Calculated properties

Ti2Co4CuRh (space group P4/mmm) was studied in PBEsol+DMFT, where its highest long-lived on-site d-electron moment in the paramagnetic (PM) phase equals 0.343 Bohr magnetons, its largest equal-time local magnetic moment of any d shell equals 1.622 Bohr magnetons and its quasiparticle mass enhancement factor m*/mb equals 1.556.
Experiment gives unstrained InGaO3 (β-Ga2O3 type, C2/m) a band gap of 3.3 eV (approximate). Within hybrid DFT (HSE06), InGaO3 (space group P61) (-2% uniaxial strain along [0001]) is found to have a calculated band gap of 3.65 eV.
Within SOGGA, MgZnLa2Al2 (space group Immm) is found to have an E_f of -0.25 eV per atom.
Zr4HfSiN2 (space group P-6m2) (+2.4% biaxial strain in the (0001) plane, other dimensions held) was studied in HSE12s, where its mean density of states in a window of roughly ±0.2 eV centred on EF equals 0.578 states/eV per atom.
Within DFT-PBEsol, Zr5NbC5 (space group C2/m) is found to have an atomic volume of 13.5 Å³ per atom.
WRhCoCu (space group F-43m) was studied in DFT (r2SCAN) (remark: doubtful: the cell is unstable against strain in DFT), where its incompressibility equals 246 GPa.
Within hybrid DFT (HSE06), In2NBi (space group P3m1) (on the lattice of In2NSb) is found to have a calculated band gap of 0.00 eV.
CsKMg2BiSb (space group Aem2) was studied in PET-MAD-S 1.6 (machine-learned potential), where its incompressibility equals 18 GPa.
CsTlPdSe2 (space group Imm2) was studied in DFT-PBEsol, where its lowest optical-branch frequency at the BZ center (negative for an imaginary mode) equals 19.45 cm-1.
PtNi2Ge (space group I-4m2) was studied in DFT-PBEsol, where its mean density of states in a window of roughly ±0.2 eV centred on EF equals 0.713 states/eV per atom and its mean carrier speed at the Fermi energy equals 3.618 10⁵ m/s.
NbPt4Se8Te2 (space group P3m1) was studied in PBEsol+DMFT, where its calculated band gap equals 0.00 eV.
Within hybrid DFT (HSE06), Bi2LaInO6 (space group R3) is found to have a calculated band gap of 4.20 eV.
Within SCAN+rVV10, Zn4SeTe3 (space group Cmmm) is found to have a mean density of states in a window of roughly ±0.2 eV centred on EF of 0.400 states/eV per atom.
Within DFT (r2SCAN), La3C2 (space group R-3m) (under 5 GPa pressure) is found to have an atomic volume of 23.3 Å³ per atom.
CrIBr2 (space group C2) (ferromagnetic) was studied in HSE12, where its magnetic moment equals 0.75 μ_B/atom.
Within DFT (r2SCAN), Pb3MgSe4 (space group R-3m) (-1.5% uniaxial strain along [1-100]) is found to have an atomic volume of 27.0 Å³ per atom.